Ta₃Pd₂ (space group No. 166)
functional: r2SCAN+rVV10
spin polarization P of the electric current (P < 0 for minority spin): 0.00 %
root mean square Fermi velocity: 4.90 10⁵ m/s
smallest unscreened plasma frequency for any polarisation direction: 4.02 eV
ρ × λ: 7.8 10⁻¹⁶ Ω m²
ρ × λ (best axis): 6.2 10⁻¹⁶ Ω m²
resistivity–mean free path product along the least favorable axis: 15.6 10⁻¹⁶ Ω m²